Q: What does DFT-LDA give for ordered RbNa2As0.5P0.5 (No. 25) (remark: doubtful: it includes the strain energy of another functional's geometry)?
A: The mixing enthalpy with respect to Pmmn RbNa2P and Pmmn RbNa2As is 0.821 meV per atom.